Simulation summary

* LaNi4Si (No. 65): SevenNet-l3i5 (machine-learned potential) cell volume per atom 14 Å^3/atom
* AgNaVF6 (No. 216): LDA+U highest spin magnetic moment among all atomic sites 1.062 μB